Crystal  Space group  Case  Method  Separation of the zinc–oxygen neighbours most extended by the load at 0% applied tensile strain [angstrom]  Separation of the zinc–oxygen neighbours most extended by the load at 1.2% applied tensile strain [angstrom]  Separation of the zinc–oxygen neighbours most extended by the load at 3% applied tensile strain [angstrom]  Separation of the zinc–oxygen neighbours most extended by the load at 6% applied tensile strain [angstrom]  Separation of the zinc–oxygen neighbours most extended by the load at 9% applied tensile strain [angstrom]  Separation of the zinc–oxygen neighbours most extended by the load at 12% applied tensile strain [angstrom]
ZnO  No. 186  wurtzite, uniaxial strain perpendicular to the (11$\bar{2}$0) plane, in-plane lattice parameters fixed  r²SCAN  1.973  1.981  1.995  2.021  2.051  2.086